DFT results

Within HSE06 at r2SCAN's lattice, the vacancy–silicon complex (V_P–Si_In) in InP (Cs-symmetric defect, net charge +1) is found to have a mean bond length d_Si–P from the defect Si to its 3 nearest P atoms (64-atom host supercell, 1×1×1 k-mesh) of 2.285 Å.